DFT results

Compound, Case, Method, Mean number of bonds to the surface [per molecule], Mean bond length from the molecule's O to the surface's Ti [Å]
bare anatase TiO₂(101) slab, "ordered monolayer of the carboxylic acid C8H8O2 (R-COOH → RCOO* + H*, R = benzyl, H* on a surface anion), surface density 2.58 molecules per nm², 1 in each cell", rev-vdW-DF2, 2, 2.08